Computed values

At the DFT-r2SCAN level, an O atom (bonded to 2 In, 1 Ga and 1 Zn; 3.69 Å from the defect) at an O vacancy (charge 0; the missing O was bonded to 1 In and 3 Ga; nearest metals Ga at 1.8 Å, Ga at 2.3 Å, Ga at 2.3 Å, In at 2.4 Å and Ga at 3.6 Å) in InGaZnO$_{4}$ in the amorphous state (remark: not checked against measurements; a learned potential made the glass; it may ionize in a larger cell; with the core hole its sign may differ) shows an O 1s BE shift (initial state only) vs. mean O BE of the defect-free film of -0.07 eV and an initial-state chemical shift of the O 1s XPS binding energy from the same atom's defect-free value of 0.29 eV.